tetragonal ScIr2In (No. 123), point defect Pd(Ir), 1/16 substitution by DFT (PBEsol) → substitution energy E_sub -0.42 eV